First-principles data

1. ScHfAg4 (P4/mmm), (110) surface, 9.9 Å film: GGA-PBEsol work function 4.36 eV
2. Ca6Pt5Au (Immm), (001) surface, 14.7 Å film: MACE-MPA-0 (machine-learned potential) surface energy 0.75 J/m2
3. Ni2HfSi2(100) (P4/nmm), 5.5 Å thick film: GGA-PBEsol DOS near EF (about ±0.2 eV) 0.632 states/eV per atom
4. AlZrHf4 (P-6): GGA-PBEsol mean atomic volume 20.7 Å3/atom
5. SnCd2GeAs4(100) (I-4), 12.0 Å thick film: GGA-PBEsol ionization potential 4.76 eV
6. ZnGa2O4 (zinc gallium oxide) (I41/amd), substitutional Pd on the Ga site (Pd(Ga)), 1-in-8 replacement: SevenNet-0+D3(BJ) (machine-learned potential) substitution energy E_sub 4.49 eV
7. Ga4NP2As (P3m1): r²SCAN DOS near EF (about ±0.2 eV) 0.050 states/eV per atom
8. Sn4ZnRh2 (R-3m): r²SCAN cell length a 4.335 Å, lattice parameter c 26.84 Å